With r²SCAN+rVV10, we obtain for a shorted capacitor of wurtzite Al0.67Sc0.33N (0001) between Si-ended CoSi2(111) electrodes (8 cation planes thick, ordered alloy with zigzag chains of the rarer cation, fluorite-type CoSi2 strained to fit the film, abrupt single-domain model, polarized from bottom to top, with one N vacancy in the outermost layer at the bottom interface, one per 83 Å², neutral cell) (remark: not checked against measurements; an electrode reconstructed) a distance from the vacancy to the nearest Si atom after relaxation of 2.66 Å, a distance from the vacancy to the nearest Sc atom after relaxation of 1.68 Å, a distance from the vacancy to the nearest N atom after relaxation of 2.37 Å, a distance from the vacancy to the nearest Co atom after relaxation of 2.44 Å and a distance from the vacancy to the nearest Al atom after relaxation of 1.71 Å.